DFT results

r²SCAN gives Sr2LaTaN4 (space group Pmn21) (remark: signs depend on the cell's orientation) a 33 component of the linear electro-optic tensor r of 7.48 pm/V, a 23 component of the linear electro-optic tensor r of -3.28 pm/V, a 13 component of the linear electro-optic tensor r of -3.11 pm/V, a 42 component of the linear electro-optic tensor r of -1.74 pm/V and a 51 component of the linear electro-optic tensor r of -1.40 pm/V.
r2SCAN+rVV10 gives Ba₂SrTe₃ (space group P-3m1, No. 164) (at 300 kelvin) a wavenumber below which modes carry 50% of the heat in a polycrystal with 100 nm grains of 58 cm⁻¹ and a wavenumber below which modes carry 90% of the heat in a polycrystal with 100 nm grains of 91 cm⁻¹.